DFT results

| compound | symmetry | system | method | electronic density of states near the Fermi level (within about 0.2 eV) [states/eV per atom] | elastic strain energy [meV atom⁻¹] | mean in-plane stress σ_∥ (positive = tensile) [GPa] |
|---|---|---|---|---|---|---|
| Al3Co2W3 | #189 | +1.2% isotropic strain within the (11-20) plane | SOGGA | 0.665 | 3.733 | 3.658 |